Computed values

Compound  Symmetry  System  Method  Remark  Result
orthorhombic SrLa3Ti4O12  Pmm2  -  DFT-PBEsol  -  density of states within about 0.4 eV of the Fermi energy 0.373 states/eV per atom
tetragonal YbAu2  I4/mmm  substitutional yttrium on the ytterbium site (Y_Yb), substitution level 1/9  DFT (r2SCAN)  doubtful  density of states within about 0.4 eV of the Fermi energy 4.490 states/eV per atom
tetragonal Ir5GaAl4  P4/mmm  neutral gallium on the aluminum site (Ga_Al) (site 2 of 2), supercell of 40 atoms  hybrid DFT (HSE06)  -  density of states within about 0.4 eV of the Fermi energy 0.245 states/eV per atom
WSTe  F-43m  Br substituting for S, 1 in 16  DFT (r2SCAN)  doubtful: the cells may differ in a second way, such as a distortion that only some of them made, so their differences needn't come from the stated change  density of states within about 0.4 eV of the Fermi energy 0.618 states/eV per atom
double perovskite Ba2LuIrO6  -  -  r2SCAN+rVV10  -  density of states within about 0.4 eV of the Fermi energy 0.293 states/eV per atom; spin polarization P close to the Fermi level -89.06 %; largest atomic spin magnetic moment 0.960 μB
tetragonal ZrTaIr6  P4/mmm  neutral iridium on the zirconium site (Ir_Zr), supercell of 32 atoms  r2SCAN+SOC  -  density of states within about 0.4 eV of the Fermi energy 0.593 states/eV per atom
Sr3Fe2CoO9  P-3m1  La substituting for Sr (site 1 of 2), 1 in 9  r2SCAN+rVV10  -  density of states within about 0.4 eV of the Fermi energy 0.220 states/eV per atom; spin polarization P close to the Fermi level -24.67 %; total magnetic moment per cell 28.67 μB; largest atomic spin magnetic moment 3.115 μB
tetragonal FeCoNi2  P4/mmm  neutral iron on the cobalt site (Fe_Co), supercell of 32 atoms  DFT (r2SCAN)  -  density of states within about 0.4 eV of the Fermi energy 0.557 states/eV per atom; spin polarization P close to the Fermi level -51.73 %; total magnetic moment per cell 47.88 μB; largest atomic spin magnetic moment 2.966 μB